Simulation summary

Formula, Space group, System, Theory, Result
Li2Ca2MgSn2Te6, R3m, -, r2SCAN, calculated density 4.64 g/cm^3; E_hull (compound itself excluded from the hull) 36 meV atom⁻¹; cohesive energy Ec 3.32 eV atom⁻¹
As2 Ba3 Hg1 Na2 S2, No. 164, "V_{S}⁰, sulfur chemical potential at its upper limit", r2SCAN, formation enthalpy 4.81 eV